## Hf2ZrNi3PdAs4 (Cm)
HSE06 results
energy of mixing from Hf2ZrNi4As4 and Hf2ZrPd4As4 in the I-42m structure: 5.984 meV/atom